Simulation summary

1. Hf adatom on Cu(111): RPBE (remark: the same calculation in r2SCAN+rVV10 missed its lab check on barriers) activation energy for adatom hopping along the easiest direction 0.042 eV
2. Sn adatom on Nb(110): PBEsol (remark: the same calculation in r2SCAN+rVV10 missed its lab check on barriers) activation energy for adatom hopping along the easiest direction 0.277 eV
3. a single P adatom on monolayer MoTe2: HSE06//r2SCAN+rVV10 (remark: the same calculation in r2SCAN+rVV10 missed its lab check on barriers) activation energy for adatom hopping along the easiest direction 0.267 eV
4. Al adatom on Ag(100): r2SCAN+rVV10 (remark: this method missed its lab check on barriers) activation energy for adatom hopping along the easiest direction 0.586 eV, Ea (exchange mechanism, adatom with surface atom) 0.448 eV
5. Ta adatom on Zr(0001): r2SCAN+rVV10 (remark: this method missed its lab check on barriers; the slab's magnetism may be an artefact) activation energy for adatom hopping along the easiest direction 0.118 eV, Ea (exchange mechanism, adatom with surface atom) 0.827 eV
6. a single Ti adatom on Ru(0001) under 1.5% of biaxial tension: PBEsol (remark: not checked against measurements) activation energy for adatom hopping along the easiest direction 0.380 eV
7. single Cu adatom on Al(111) with 0.25 ML Pb substituted into the top layer: r2SCAN+rVV10 (remark: not checked against measurements; the adatom is metastable, as it's lower once it enters or rearranges the surface; the added element's arrangement is assumed) activation energy for adatom hopping along the easiest direction 0.783 eV, Ea (exchange mechanism, adatom with surface atom) 0.500 eV
8. Mg adatom on Zn(0001): r2SCAN+rVV10 (remark: this method missed its lab check on barriers) activation energy for adatom hopping along the easiest direction 0.012 eV
9. single Ir adatom on Ir(111) at an C coverage of 0.25 ML: RPBE (remark: not checked against measurements; the added element's arrangement is assumed) activation energy for adatom hopping along the easiest direction 1.584 eV
10. single Pt adatom on Rh(111) with both in-plane lattice constants reduced by 1.5%: PBEsol (remark: not checked against measurements) activation energy for adatom hopping along the easiest direction 0.193 eV
11. a single N adatom on W(100): PBEsol (remark: the same calculation in r2SCAN+rVV10 missed its lab check on barriers; probably depends on the cell's size) activation energy for adatom hopping along the easiest direction 0.872 eV
12. isolated Mg adatom on the bare InP(110) surface: r2SCAN+rVV10 (remark: this method missed its lab check on barriers; the adatom is metastable, as it's lower once it enters or rearranges the surface) activation energy for adatom hopping along the easiest direction 0.758 eV
13. isolated O adatom on clean β-Mo2N(001): r2SCAN+rVV10 (remark: this method missed its lab check on barriers; the slab's magnetism may be an artefact) activation energy for adatom hopping along the easiest direction 0.334 eV, adatom migration barrier for hopping in the second most favourable direction 0.510 eV
14. single Na adatom on clean NiSi(010) (Pnma setting with b as the shortest axis): rev-vdW-DF2 (remark: the same calculation in r2SCAN+rVV10 missed its lab check on barriers; the thin slab distorts; the surface is metastable, as it has a lower form) activation energy for adatom hopping along the easiest direction 0.190 eV
15. isolated Hf adatom on O-terminated TiN(111) (a full O monolayer in place of the next N layer): RPBE (remark: the same calculation in r2SCAN+rVV10 missed its lab check on barriers; an idealized termination) activation energy for adatom hopping along the easiest direction 1.148 eV
16. individual sodium atom adsorbed on Si(111) whose outermost atoms are each terminated by one fluorine atom: HSE06//r2SCAN+rVV10 (remark: the same calculation in r2SCAN+rVV10 missed its lab check on barriers; the program warned about an electronic state; may depend on the cell and k-mesh; an idealized termination) activation energy for adatom hopping along the easiest direction 0.185 eV